Simulation summary

According to MS1, ordered Mg0.2Hg0.8Se0.4S0.4Te0.2 (space group #5) (remark: doubtful: it includes the strain energy of another functional's geometry) has an energy of mixing ΔE_mix (reference states: MgHg4S4Te and MgHg4Se4Te, both in space group I-4m2) of -11.92 meV per atom.